NiAs-type ScTe (P6_3/mmc, No. 194); PET-OMAD-S (machine-learned potential); G_H 26.09 GPa; Hill-averaged Young's modulus 68.85 GPa; elastic stiffness constant C11 87.22 GPa; elastic stiffness constant C12 36.04 GPa; elastic stiffness constant C13 67.27 GPa; elastic stiffness constant C33 89.42 GPa
Pd9AgAu2 (P-3m1); EAM (force field); G_H 42.37 GPa; Hill-averaged Young's modulus 117.8 GPa; frequency of the highest optical mode at Γ in the computed cell 202.2 cm-1; mixing enthalpy with respect to Pm-3m Pd3Ag and Pm-3m Pd3Au -3.992 meV atom⁻¹; isotropic Poisson ratio (VRH) 0.390; v_L (polycrystal) 4.215 km s⁻¹
MgY2GeO6 (R-3); PET-OMat-S (machine-learned potential); G_H 68.20 GPa; Hill-averaged Young's modulus 172.7 GPa; elastic stiffness constant C11 263.2 GPa; elastic stiffness constant C12 108.5 GPa; elastic stiffness constant C13 41.29 GPa; elastic stiffness constant C33 219.3 GPa
Mo6Ta2W (P-31m, No. 162); PET-OMat-S (machine-learned potential); G_H 101.7 GPa; Hill-averaged Young's modulus 267.7 GPa; elastic stiffness constant C11 376.2 GPa; elastic stiffness constant C12 173.2 GPa; elastic stiffness constant C13 186.6 GPa; elastic stiffness constant C33 346.8 GPa
InNb4SiC2 (P-6m2, No. 187); MACE-MPA-0 (machine-learned potential); G_H 81.09 GPa; Hill-averaged Young's modulus 209.1 GPa; elastic stiffness constant C11 258.8 GPa; elastic stiffness constant C12 105.4 GPa; elastic stiffness constant C13 125.0 GPa; elastic stiffness constant C33 263.7 GPa
Ga2AlAsN2 (P3m1); PET-MAD-S 1.6 (machine-learned potential); G_H 58.16 GPa; Hill-averaged Young's modulus 151.9 GPa; elastic stiffness constant C11 196.8 GPa; elastic stiffness constant C12 84.31 GPa; elastic stiffness constant C13 87.74 GPa; elastic stiffness constant C33 270.6 GPa
Na2LiRhH6 (Fm-3m); DFT (LDA); G_H 36.84 GPa; Hill-averaged Young's modulus 87.51 GPa; elastic stiffness constant C11 91.50 GPa; elastic stiffness constant C12 24.27 GPa; elastic stiffness constant C44 39.17 GPa; isotropic Poisson ratio (VRH) 0.188
ordered Mg0.2Zn0.8S0.6Te0.4 (I-4m2, No. 119); PET-OMat-S (machine-learned potential); G_H 15.62 GPa; Hill-averaged Young's modulus 42.69 GPa; elastic stiffness constant C11 94.19 GPa; elastic stiffness constant C12 23.60 GPa; elastic stiffness constant C13 42.60 GPa; elastic stiffness constant C33 74.43 GPa
HgCs2GeSe4 (I-42m, No. 121); PET-OMAD-S (machine-learned potential); G_H 9.20 GPa; Hill-averaged Young's modulus 23.90 GPa; elastic stiffness constant C11 33.19 GPa; elastic stiffness constant C12 10.51 GPa; elastic stiffness constant C13 6.68 GPa; elastic stiffness constant C33 71.89 GPa
Cs2AcLaSe4 (P2/m); SevenNet-l3i5 (machine-learned potential); G_H 13.72 GPa; Hill-averaged Young's modulus 35.15 GPa; isotropic Poisson ratio (VRH) 0.281; v_L (polycrystal) 2.955 km s⁻¹; speed of sound (shear waves, polycrystal) 1.630 km s⁻¹; elastic-constant Debye temperature T_D 160.7 K
Cd8PtCu3 (Pm-3m, No. 221); PET-OMAD-S (machine-learned potential); G_H 15.18 GPa; Hill-averaged Young's modulus 42.69 GPa; frequency of the highest optical mode at Γ in the computed cell 177.2 cm-1; mixing enthalpy with respect to Fm-3m PtCd2 and Fm-3m CuCd2 5.155 meV atom⁻¹; isotropic Poisson ratio (VRH) 0.406; v_L (polycrystal) 3.278 km s⁻¹
GaNiP (F-43m, No. 216); MACE-MPA-0 (machine-learned potential); G_H 22.67 GPa; Hill-averaged Young's modulus 63.18 GPa; elastic stiffness constant C11 128.6 GPa; elastic stiffness constant C12 84.00 GPa; elastic stiffness constant C44 22.91 GPa; isotropic Poisson ratio (VRH) 0.394